First-principles data

AgF3 (C2/c), NM calculation
functional: DFT (r2SCAN)
calculated direct band gap: 0.46 eV

LiBaP (P-6m2)
functional: hybrid DFT (HSE06)
calculated direct band gap: 1.36 eV

Li4PtN2 (Immm)
functional: hybrid DFT (HSE06)
calculated direct band gap: 1.68 eV

CoICl (Cc)
functional: r2SCAN+U
calculated direct band gap: 2.66 eV